{"formula": "AcSr2NaTe3Se", "sg": "Pm", "xc": "LDA", "energy of mixing from NaSr2AcTe4 and NaSr2AcSe4 in the P2/m structure [meV/atom]": 3.266}